{"formula": "Zr6NO2", "sg": "Pnnm", "case": "(001) slab, 19.4 Å film", "xc": "DFT (PBEsol)", "WF [eV]": 3.02}
{"formula": "Fe3Co4", "case": "(001) film, about 10 Å thick ({100} on the underlying cubic axes), with Mn for the outermost Co", "xc": "HISS", "WF [eV]": 3.49}
{"formula": "Cr-Al compound Cr5Al", "sg": "P4/mmm", "case": "(101) slab, 10.9 Å film", "xc": "r2SCAN meta-GGA", "remark": "doubtful", "density of states within about 0.2 eV of the Fermi energy [states/eV per atom]": 0.435, "spin polarization near EF [%]": -2.12, "maximum local spin moment [μB]": 3.747}
{"formula": "Ge2SnClF7", "sg": "Cm", "xc": "r2SCAN+rVV10", "formation energy referenced to the C2/m phases of Ge2SnF8 and Ge2SnCl8 [meV per atom]": 20.56}
{"formula": "Sn2GeSi", "sg": "P21/m", "case": "(001) slab, 20.9 Å film, hydrogen-capped", "xc": "TASK", "ionization potential [eV]": 4.47}
{"formula": "ε-Al8Fe5", "case": "substitutional palladium impurity at the iron site (Pd_Fe) (12-fold site), 1 in 10", "xc": "DFT (PBEsol)", "substitution energy [eV]": -0.48}
{"formula": "terbium silver telluride (TbAgTe2)", "sg": "P-421m", "case": "(001) slab, 9.4 Å film", "xc": "r2SCAN meta-GGA", "remark": "not the ground state", "conduction band minimum below the vacuum level [eV]": 4.73}
{"formula": "sodium zirconium fluoride (Na2ZrF6)", "sg": "P-31m", "case": "neutral missing sodium atom (v_Na), 27-atom cell, from the pure elements", "xc": "r2SCAN+D3(BJ)-ATM", "ΔEf [eV]": 7.62}
{"formula": "barium tantalum chromium oxide (Ba3Ta2CrO9)", "sg": "P-3m1", "xc": "PBEsol+DMFT", "maximum PM-phase persistent d-shell moment [μB]": 2.782, "maximum equal-time d-shell moment [μB]": 2.939}
{"formula": "CuAsO4", "sg": "I41md", "case": "(110) slab, 6.7 Å film", "xc": "r2SCAN meta-GGA", "specific surface energy [J/m^2]": 0.51}
{"formula": "Zn8STe7", "sg": "R3m", "xc": "BEEF-vdW", "computed widest gap in the density of states around EF [eV]": 0.617, "computed occupied-unoccupied gap [eV]": 0.617}
{"formula": "HgCu2GeS2Te2", "sg": "Fmm2", "case": "substitutional magnesium impurity at the copper site (Mg_Cu), 1 in 8", "xc": "r2SCAN meta-GGA", "density of states within about 0.4 eV of the Fermi energy [states/eV per atom]": 0.145}
{"formula": "NbMoW4CN5", "sg": "Pm", "xc": "DFT (PBEsol)", "enthalpy of formation [eV/atom]": -0.51}
{"formula": "HgZn4S2Te3", "sg": "R3m", "xc": "HSE06 hybrid DFT", "computed bandgap [eV]": 0.27}
{"formula": "lithium manganese copper oxide (Li14MnCuO9)", "sg": "P3", "case": "neutral missing lithium atom (v_Li) (site 4 of 6), 25-atom cell, from the pure elements", "xc": "r2SCAN meta-GGA", "remark": "doubtful: it includes the strain energy of another functional's geometry", "ΔEf [eV]": 2.29}
{"formula": "Ti-Co-Al compound TiCoAl", "sg": "I4mm", "case": "substitutional zirconium impurity at the titanium site (Zr_Ti), 1 in 9", "xc": "HSE06 hybrid DFT", "density of states within about 0.4 eV of the Fermi energy [states/eV per atom]": 0.613}
{"formula": "GaInSSe", "sg": "P3m1", "case": "sheet, 2 layers", "xc": "PBEsol+D3(BJ)", "remark": "doubtful", "conduction band minimum below the vacuum level [eV]": 4.49}
{"formula": "Fe4Pt2Pd3", "sg": "C2/m", "xc": "HSE06 hybrid DFT", "remark": "doubtful: it includes the strain energy of another functional's geometry", "enthalpy of formation [eV/atom]": -0.42}
{"formula": "InAl2As3", "sg": "P3m1", "xc": "HSE06 hybrid DFT", "computed widest gap in the density of states around EF [eV]": 1.643, "computed occupied-unoccupied gap [eV]": 1.643}
{"formula": "manganese hafnium zirconium sulfide (Mn2Hf2ZrS8)", "sg": "C2", "xc": "HSE06 hybrid DFT", "mass per unit volume [g cm⁻³]": 4.785, "average nearest-neighbor distance ⟨dNN⟩ [angstrom]": 2.496, "lattice constant a [angstrom]": 12.12, "lattice constant b [angstrom]": 7.315, "unit-cell edge length c [angstrom]": 6.415, "∠(a, c) of the conventional cell [deg]": 96.45}
{"formula": "V-Mo compound VMo2", "sg": "C2/m", "case": "(001) slab, 8.7 Å film", "xc": "DFT (PBEsol)", "specific surface energy [J/m^2]": 3.06}
{"formula": "cesium rubidium lanthanum fluoride (CsRb2LaF6)", "sg": "C2/m", "case": "(010) slab, 10.5 Å film", "xc": "r2SCAN+SOC", "conduction band minimum below the vacuum level [eV]": 1.57}
{"formula": "Rh-Co-Ag compound RhCo3Ag2", "sg": "P1", "xc": "r2SCAN meta-GGA", "total magnetic moment per atom [Bohr magnetons per atom]": 1.11}
{"formula": "aluminum selenide (Al2Se3)", "sg": "Imm2", "case": "(110) slab, 10.9 Å film", "xc": "HSE06 hybrid DFT", "specific surface energy [J/m^2]": 0.40}
{"formula": "ZrHf4S2Se8", "sg": "P3m1", "case": "substitutional lutetium impurity at the hafnium site (Lu_Hf) (site 4 of 4), 1 in 12", "xc": "r2SCAN+rVV10", "computed occupied-unoccupied gap [eV]": 0.000}
{"formula": "ScSr2O3F", "sg": "P4/nmm", "case": "(100) slab, 6.0 Å film", "xc": "r2SCAN meta-GGA", "specific surface energy [J/m^2]": 0.94}
{"formula": "TaNb2WP4", "sg": "Pmm2", "case": "Hf substituting for Nb (site 2 of 2), 1 in 8", "xc": "HSE06 hybrid DFT", "density of states within about 0.4 eV of the Fermi energy [states/eV per atom]": 0.255}
{"formula": "ilmenite-type VCuO3", "sg": "R-3", "case": "substitutional tellurium impurity at the vanadium site (Te_V), 1 in 8", "xc": "HSE06 hybrid DFT", "computed widest gap in the density of states around EF [eV]": 0.864, "computed occupied-unoccupied gap [eV]": 0.000}
{"formula": "Y-Ni-Cu compound Y2Ni2Cu3", "sg": "C2/m", "case": "(100) slab, 4.4 Å film", "xc": "DFT (PBEsol)", "WF [eV]": 3.11}
{"formula": "IrRh2Zn", "sg": "I-4m2", "xc": "TM", "density of states within about 0.2 eV of the Fermi energy [states/eV per atom]": 0.680, "average vF [10⁵ m/s]": 3.615}
{"formula": "Hf-Zr-Zn compound HfZr2Zn3", "sg": "P4/mmm", "case": "(110) slab, 4.6 Å film", "xc": "HSE06 hybrid DFT", "remark": "doubtful: the cell's symmetry or starting geometry may have kept it from a lower structure", "WF [eV]": 4.14}
{"formula": "Y-Pt-In compound Y3PtIn5", "sg": "P-62m", "case": "(10-10) slab, 12.8 Å film", "xc": "r2SCAN+SOC", "density of states within about 0.2 eV of the Fermi energy [states/eV per atom]": 0.481}